DFT results

RuGe₂ (space group P4/mmm, No. 123) by SCAN -> density of states within about 0.2 eV of the Fermi level 0.187 states/eV per atom, mean Fermi velocity 3.243 10⁵ m/s
NbO2 (space group I41/amd), -3% biaxial strain in the (001) plane by LAK -> density of states within about 0.2 eV of the Fermi level 0.193 states/eV per atom